* Ta2NbW3 (space group No. 65), biaxial ε∥ = -1%, (001) plane: PET-OMAD-S (machine-learned potential) E_strain 2.997 meV atom⁻¹, average of the two in-plane principal stresses (tension taken as positive) -2.929 GPa
* TiPtSi2 (space group Pm), +3% uniaxial strain along [100], other dimensions held: PET-OMAD-S (machine-learned potential) E_strain 9.366 meV atom⁻¹, σ (uniaxial, tension positive) 6.415 GPa
* antimonic oxide (space group No. 14), +1.6% biaxial strain parallel to (100), zero out-of-plane strain: PBEsol E_strain 6.373 meV atom⁻¹, average of the two in-plane principal stresses (tension taken as positive) 5.320 GPa
* Pb2Hg3S5 (space group I-4m2), -3% biaxial strain in the (001) plane: PBEsol E_strain 4.821 meV atom⁻¹, average of the two in-plane principal stresses (tension taken as positive) -0.898 GPa
* YLuV2O8 (space group No. 119), biaxial ε∥ = +3%, (001) plane: PET-OMAD-S+D3(BJ) (machine-learned potential) E_strain 16.29 meV atom⁻¹, average of the two in-plane principal stresses (tension taken as positive) 6.397 GPa
* Ag2TaNbO6 (space group No. 146), +2.4% biaxial strain parallel to (11-20), zero out-of-plane strain: PBEsol E_strain 14.44 meV atom⁻¹, average of the two in-plane principal stresses (tension taken as positive) 7.401 GPa
* TiZrTe4 (space group No. 10), -2.4% strain applied along the [010] axis: rev-vdW-DF2 E_strain 3.617 meV atom⁻¹, σ (uniaxial, tension positive) -1.757 GPa
* B2 AlPd (space group No. 221), -1.6% strain applied along the [110] axis: PET-OMAD-S (machine-learned potential) E_strain 1.690 meV atom⁻¹, σ (uniaxial, tension positive) -2.329 GPa
* CdZnV2O7 (space group No. 5), +2.25% biaxial strain parallel to (001), zero out-of-plane strain: LDA E_strain 7.968 meV atom⁻¹, average of the two in-plane principal stresses (tension taken as positive) 4.877 GPa
* ScCu2InO4 (space group No. 164), +3% biaxial strain parallel to (0001), zero out-of-plane strain: r2SCAN (remark: doubtful) E_strain 18.63 meV atom⁻¹
* RbSO2F (space group P21/m), +1% biaxial strain in the (001) plane: PBEsol E_strain 0.153 meV atom⁻¹, average of the two in-plane principal stresses (tension taken as positive) 0.422 GPa
* TaW (space group No. 65), +2% strain applied along the [010] axis: EAM (force field) E_strain 6.005 meV atom⁻¹, σ (uniaxial, tension positive) 5.778 GPa
* gamma-Si3N4 (space group Fd-3m), -1.6% biaxial strain in the (001) plane: PBEsol (remark: doubtful) E_strain 8.261 meV atom⁻¹
* In5P3As2 (space group No. 119), -1% strain applied along the [100] axis: PBE E_strain 0.672 meV atom⁻¹, σ (uniaxial, tension positive) -0.774 GPa
* Si2GeSn (space group No. 115), -2% strain applied along the [001] axis: GFN1-xTB (tight binding) E_strain 1.641 meV atom⁻¹, σ (uniaxial, tension positive) -1.055 GPa
* Ta2NbN3 (space group No. 143), -1.6% strain applied along the [11-20] axis: PBEsol E_strain 4.113 meV atom⁻¹, σ (uniaxial, tension positive) -7.030 GPa
* YSc2InN4 (space group No. 10), under +4.5% shear between [100] and [010]: PBE (remark: doubtful: it includes the strain energy of another functional's geometry) E_strain 10.58 meV atom⁻¹
* La7Ni3 (space group No. 186), under +1.5% shear between [11-20] and [0001]: PET-OMAD-S (machine-learned potential) E_strain -0.011 meV atom⁻¹, shear component of the stress tensor 0.039 GPa
* lithium fluoride (space group No. 225), +1.6% uniaxial deformation along [001], cell otherwise fixed: LDA E_strain 0.430 meV atom⁻¹, σ (uniaxial, tension positive) 2.373 GPa
* VCuO4 (space group No. 74), +2% strain applied along the [001] axis: r2SCAN E_strain 0.465 meV atom⁻¹, σ (uniaxial, tension positive) 1.134 GPa
* Ba2SnTiO6 (space group No. 123), biaxial ε∥ = -1.6%, (001) plane: rigid-ion Morse (force field) E_strain 5.926 meV atom⁻¹, average of the two in-plane principal stresses (tension taken as positive) -4.555 GPa
* AlB2-type vanadium diboride (space group No. 191), -1.6% strain applied along the [1-100] axis: PET-OMat-S (machine-learned potential) E_strain 3.928 meV atom⁻¹, σ (uniaxial, tension positive) -10.12 GPa
* Fe2GeS2Se (space group No. 7), -2.4% strain applied along the [001] axis: PET-OMAD-S (machine-learned potential) E_strain 6.466 meV atom⁻¹, σ (uniaxial, tension positive) -6.245 GPa
* tin(II) oxide (space group No. 31), under +3.6% shear between [001] and [100]: rev-vdW-DF2 E_strain 1.785 meV atom⁻¹, shear component of the stress tensor 0.776 GPa